Calculated properties

## YbPdPb in P-62m, Au substituting for Pd (next to 3 Pb and 6 Yb), 5.56% Au
revTPSS results
density of states within about 0.4 eV of the Fermi energy: 0.475 states/eV per atom

## CdZnTe2 in Pmc21, (110) surface, 7.7 Å film
HSE06 results
calculated direct band gap: 2.364 eV

## RuNiBaGe2 in I-4m2, #119, (1 0 0)-oriented surface, slab thickness = 8.1 Å
HSE06 results
work function φ: 3.43 eV

## Ga4As3Sb in Pmm2, #25, neutral As-site vacancy (V_As) (site 2 of 2), 32-atom host supercell
PBEsol results
remark: doubtful: the moment doesn't fit the electron count, so bands are partly filled on this k-mesh
calculated highest occupied to lowest unoccupied eigenvalue gap: 0.000 eV